- HfBi2 (space group Pnma): DFT-r2SCAN electronic density of states near the Fermi level (within about 0.4 eV) 0.282 states/eV per atom
- trigonal Mg-Y-Rh-Ga compound MgYRh2Ga2 (space group P-3m1): DFT-HSE06 K0 107 GPa
- C6H8N10O10 (space group P-1), -1.6% biaxial strain in the (010) plane: r2SCAN+D3(BJ) E(ε) − E(0) 0.650 meV per atom, mean biaxial stress (tension positive) -0.676 GPa
- Zr2Al3 (space group Fdd2): PET-MAD-S 1.6 (machine-learned potential) V/N 18.6 Å3/atom
- rhombohedral cesium copper arsenide (Cs5CuAs2) (space group R-3m): DFT-PBEsol V/N 37.2 Å3/atom
- trigonal GaAl4B3N8 (space group P3m1): r2SCAN+D3(BJ) cell parameter a 2.940 Å, cell length c 28.00 Å, density 2.552 g/cc, average nearest-neighbor distance ⟨dNN⟩ 1.699 Å
- YRu3Si2 (space group P6/mmm), -1% biaxial strain in the (10-10) plane: DFT-r2SCAN cell length c 3.562 Å, density 7.849 g/cc, average nearest-neighbor distance ⟨dNN⟩ 2.525 Å, shortest bond length from Si to its first coordination sphere 2.392 Å, maximum distance from Si to its first-shell neighbors 2.401 Å, lattice strain perpendicular to the (10-10) planes 1.003 %
- trigonal Hf3Br2Cl4 (space group P3m1), biaxially strained by -2.25% in the (0001) plane: HSE06+D3 effective mass of electrons 0.51 m0
- triclinic C8H8O2Te2 (space group P-1), biaxially strained by -0.5% in the (001) plane: HSE06+D3 theoretical smallest valence-to-conduction band gap at the same k-point 1.243 eV
- rhombohedral scandium copper selenide (ScCuSe2) (space group R-3m): DFT (LDA) effective mass of electrons 0.70 m0
- rhombohedral Co-Ag-Al compound Co2AgAl4 (space group R-3m), ferromagnetic (11-20) planes stacked antiferromagnetically: WC electronic density of states near the Fermi level (within about 0.4 eV) 0.662 states/eV per atom, maximum site-projected spin moment 0.000 Bohr magnetons
- monoclinic MnN2Se2 (space group C2/m), spin spiral, turn angle 120°: rev-vdW-DF2 electronic density of states near the Fermi level (within about 0.4 eV) 0.416 states/eV per atom, maximum site-projected spin moment 2.712 Bohr magnetons
- Na4SeO5 (space group I4): MACE-MPA-0 (machine-learned potential) (remark: without LO-TO splitting) top zone-centre optical mode 690 cm^-1
- MgCdHg4S6 (space group Cm), -0.8% uniaxial strain along [100]: DFT-HSE06 theoretical smallest valence-to-conduction band gap at the same k-point 1.362 eV, E(ε) − E(0) 0.267 meV per atom, uniaxial stress (tension positive) -0.407 GPa
- monoclinic W3Se4STe (space group Cm), under 2 GPa pressure: GFN1-xTB (tight binding) V/N 18.0 Å3/atom
- monoclinic indium mercury telluride (In2HgTe2) (space group P2_1/m): DFT (LDA) electronic density of states near the Fermi level (within about 0.2 eV) 0.381 states/eV per atom
- monoclinic potassium calcium hafnium selenide (K2CaHfSe4) (space group P2/m): DFT-HSE06 E_form -1.67 eV/atom
- orthorhombic gallium aluminum arsenide (Ga2AlAs3) (space group F222): DFT-r2SCAN electronic density of states near the Fermi level (within about 0.2 eV) 0.330 states/eV per atom
- orthorhombic Co-Ni-Ag compound CoNi4Ag3 (space group Cmmm): DFT-r2SCAN cell parameter a 7.183 Å, unit-cell parameter b 7.719 Å, cell length c 3.781 Å, density 9.778 g/cc, average nearest-neighbor distance ⟨dNN⟩ 2.570 Å
- orthorhombic Pd-Ag-Pb compound Pd3Ag2Pb (space group Cmmm): PET-OMat-S (machine-learned potential) E_form -0.16 eV/atom
- tetragonal V-Al compound V2Al (space group I4/mcm): DFT (LDA) magnetic moment per atom 0.00 Bohr magnetons per atom
- orthorhombic IrSeBr (space group Pmmn), under 3 GPa pressure: HSE06+D3(BJ) theoretical smallest valence-to-conduction band gap at the same k-point 0.655 eV
- rhombohedral ordered GaP0.75As0.25 (space group R3m): r2SCAN+D3(BJ) harmonic mean of the directional hole effective masses 0.211 m0
- tetragonal V-Mo compound VMo8 (space group I4/mmm), biaxially strained by +2.4% in the (001) plane: DFT-r2SCAN lattice strain perpendicular to the (001) planes -1.513 %
- tetragonal sodium barium platinum oxide (NaBa2PtO6) (space group P4/mmm): DFT-r2SCAN V/N 14.2 Å3/atom
- tetragonal Zr-Mn-Zn compound Zr2MnZn (space group P4/mmm), under 2.5 GPa pressure: DFT-r2SCAN volumetric change -1.776 %
- cubic Cs2SnF6 (cesium hexafluorostannate) (space group Fm-3m): DFT-PBEsol density 4.376 g/cc, average nearest-neighbor distance ⟨dNN⟩ 2.265 Å, cell parameter a 9.113 Å, average of the 6 shortest interatomic distances from the Sn site 1.989 Å
- tetragonal Hg-Sc-Zr compound HgSc2Zr (space group P4/mmm), at the lattice parameters of MgSc2Zr: DFT-PBEsol electronic density of states near the Fermi level (within about 0.2 eV) 1.135 states/eV per atom, average electron speed at the Fermi level 2.335 10⁵ m/s
- triclinic Fe2As2TeSe (space group P-1): MS-B86bl (remark: doubtful: it includes the strain energy of another functional's geometry) E_form -0.29 eV/atom
- Cu3Nb2S8 (space group P-3m1): r2SCAN+rVV10 V/N 21.5 Å3/atom
- rhombohedral GeBiSe3 (space group R-3): rev-vdW-DF2 (remark: doubtful: the gap is so narrow that the bands may be inverted) harmonic mean of the directional hole effective masses 0.252 m0
- orthorhombic CoAsS (cobalt sulfarsenide) (space group Pca2_1): revTPSS theoretical energy band gap 0.90 eV [experiment: band gap 0.75 eV (cobaltite, 298 K)]